Calculated properties

- Cd1 S2 Se4 Zn5 (P31m): PBEsol E_f -0.67 eV/atom
- Ge1 Hf1 Pt1 (P6̄2m): HSE06 (remark: doubtful: it includes the strain energy of another functional's geometry) E_f -1.02 eV/atom
- Ge2 Sb4 Se3 Te5 (R3m): LDA+SOC (remark: doubtful: it includes the strain energy of another functional's geometry) E_f -0.09 eV/atom
- Pt3ZnPbSb (Amm2): r²SCAN+rVV10+SOC E_f -0.33 eV/atom
- Mg2ScPd2 (P-3m1): BLYP (remark: doubtful: it includes the strain energy of another functional's geometry) E_f -0.74 eV/atom
- B1 zinc monoxide: MACE-MPA-0 (machine-learned potential) E_f -1.43 eV/atom [observed: ZnO (zincite, P63mc): formation enthalpy -348.3 kJ/mol, or -1.805 eV/atom (298 K)]
- Br1 Cs1 I2 K2 (Cmmm): PBEsol E_f -1.69 eV/atom
- Ga4AsP2Bi (P-42m): PBEsol+D3 E_f -0.19 eV/atom